First-principles data

When HfZr2Pd5 (Pbam) is calculated with r2SCAN, the formation energy is -0.71 eV/atom.

When CsHP2O6 (#2) is calculated with r2SCAN, the electrons per atom (filled shells, O 2p) is 5.0 and the band centre from the valence band top (filled shells, O 2p) is -2.73 eV.